Calculated properties

Compound & Space group & System & Functional & Remark & Binding energy (positive for attraction) [eV] \\
\hline
elemental ruthenium & P6$_{3}$/mmc & Ti-Cl pair (Ti on Ru's site and Cl off-centre on a vacant Ru site), separated by 2.29 Å, their lattice sites by 2.71 Å, 4 host atoms adjacent to both, 6 Ru around Cl, 96-site supercell & r2SCAN meta-GGA & this method missed its lab check on indium's pairs in Cu and Ag; may include binding to the vacancy beside Cl & 0.298 \\